Calculated properties

With PET-MAD-S 1.6 (machine-learned potential), we obtain for ZrTiPd2Cu2Al2 (space group P-4m2) a formation energy per atom of -0.6 eV per atom.
With RPA@PBEsol, we obtain for Cu3Au-type GeMn3 (remark: doubtful: it includes the strain energy of another functional's geometry) a formation energy per atom of -0.1 eV per atom.
Calculations on GeNbTa (space group I4mm, tetragonal) with rVV10 yield a formation energy per atom of -0.2 eV per atom.
With SCAN, we obtain for ordered Cs0.75Rb1.25Se (space group Pm, monoclinic) (remark: doubtful: it includes the strain energy of another functional's geometry) a formation energy per atom of -1.2 eV per atom.
With r²SCAN+rVV10, we obtain for Al5Si3Sr2 (space group P-4m2, tetragonal) a formation energy per atom of -0.2 eV per atom.
Calculations on NTaV (space group P-3m1, trigonal) with rVV10 yield a formation energy per atom of -0.8 eV per atom.
Experiment gives GeS2 (phase not stated) a formation enthalpy of -0.4332 eV/atom (298 K). With GAM, we obtain for GeS2 (germanium disulfide) (space group Fdd2, orthorhombic) a formation energy per atom of -0.3 eV per atom.
With LAK, we obtain for CaCuFTe (space group P4/nmm, tetragonal) a formation energy per atom of -2.1 eV per atom.